First-principles data

At the DFT (r2SCAN) level, AgCdPS₄ (space group I-4) shows a formation energy from the elements of -0.45 eV per atom.

According to hybrid DFT (HSE06), Co₄RhVS₈ (space group R3m) (remark: doubtful: it includes the strain energy of another functional's geometry) has a formation energy from the elements of -0.43 eV per atom.

At the DFT (r2SCAN) level, Ca₂MnZnO₂SeS (space group P3m1) shows a formation energy from the elements of -2.09 eV per atom.

According to r2SCAN+rVV10, ScCuTe2 (space group R-3m) has a formation energy from the elements of -0.76 eV per atom.

According to DFT-PBEsol, In4Bi (space group P-3m1) has a formation energy from the elements of 0.02 eV per atom.

According to PET-OMAD-S (machine-learned potential), AgCuZn₄ (space group C2/m) (remark: doubtful: it relaxed to a cell whose proportions differ from the given one's by over 8%) has a formation energy from the elements of -0.07 eV per atom.

At the rev-vdW-DF2 level, WSSe (space group P3m1) (P3m1 site ordering, fraction of unlike pairs = 33%) shows a formation energy from the elements of -0.75 eV per atom.

According to SCAN, Mg₃SnSi₂O₈ (space group C2/m) (remark: doubtful: it includes the strain energy of another functional's geometry) has a formation energy from the elements of -2.67 eV per atom.

At the MACE-MPA-0 (machine-learned potential) level, SnGe₄Se₃Te₂ (space group I4mm) shows a formation energy from the elements of -0.20 eV per atom.

According to hybrid DFT (HSE06), Sc3SiCP2N (space group Pm) (remark: doubtful: it includes the strain energy of another functional's geometry) has a formation energy from the elements of -1.01 eV per atom.

At the DFT-PBEsol level, Ga₅NSb₄ (space group Imm2) shows a formation energy from the elements of -0.03 eV per atom.

According to PET-MAD-S 1.6 (machine-learned potential), Cu₂HgSiSe₂Te₂ (space group Ama2) has a formation energy from the elements of -0.20 eV per atom.

At the r2SCAN+D3(BJ) level, HfSn₃Se₈ (space group P-3m1) shows a formation energy from the elements of -0.68 eV per atom.

According to RPA@r2SCAN, K₂LiAgPbO₄ (space group Cm) has a formation energy from the elements of -1.20 eV per atom.

At the DFT (r2SCAN) level, AgSnBi (space group P-43m) shows a formation energy from the elements of 0.15 eV per atom.

According to MACE-MPA-0 (machine-learned potential), Zr₂VAg (space group P4/mmm) has a formation energy from the elements of 0.01 eV per atom.

At the DFT-PBEsol level, LiAg6Al (space group P4/mmm) shows a formation energy from the elements of -0.13 eV per atom.

According to SCAN, Rb3ReH6 (space group Fm-3m) (remark: doubtful: it includes the strain energy of another functional's geometry) has a formation energy from the elements of -0.09 eV per atom.

According to r2SCAN+D3(BJ), Ta3ReS6Se2 (space group Imm2) has a formation energy from the elements of -1.07 eV per atom.

According to DFT-PBEsol, YLuTa2N4O2 (space group Fmm2) has a formation energy from the elements of -1.97 eV per atom.

According to DFT-PBEsol, LaAg₂Si₂ (space group I4/mmm) has a formation energy from the elements of -0.54 eV per atom.

At the PET-OMat-S (machine-learned potential) level, FeAu (space group R-3m) shows a formation energy from the elements of 0.24 eV per atom.

At the DFT-PBEsol level, NiCo₆Ag (space group P4/mmm) shows a formation energy from the elements of 0.19 eV per atom.

At the DFT-PBEsol level, LaMgGa (space group P6₃/mmc) shows a formation energy from the elements of -0.41 eV per atom.